Simulation summary

Calculations on manganese monoxide (I-4m2) with PBE+U yield a density of 4.25 g/cm³. Experimentally, MnO (manganosite, Fm-3m) has a density of 5.36 g/cm³ (specific gravity of mineral).

Calculations on CdP4 (P21/c) with r2SCAN+rVV10 yield a bulk modulus of 68 GPa.